Computed values

La2Cu2SbP (P-6m2) was studied in AM05, where its V/N equals 21.7 Å^3/atom.
Within SCAN, As1 F8 P1 Tl2 (C2) (remark: doubtful: it includes the strain energy of another functional's geometry) is found to have a ΔE_mix vs. C2 TlAsF₄ and C2 TlPF₄ of 4.183 meV atom⁻¹.
In2 S2 Te1 (I4₁md) was studied in DFT-PBEsol (remark: without LO-TO splitting), where its highest-frequency Γ mode without LO–TO splitting equals 335 cm-1.
Within DFT-r2SCAN, Rb2GeF4Br2 (I4/mmm) (+2.25% biaxial strain in the (100) plane) is found to have a c-axis length of 9.147 Å, a theoretical density of 3.423 g cm⁻³, an average nearest-neighbor distance of 2.194 Å, a shortest Rb nearest-neighbour distance of 2.873 Å, a longest Rb–X distance (X = first-shell neighbor) of 2.900 Å and an out-of-plane strain ε⊥ for the (100) orientation of -1.118 %.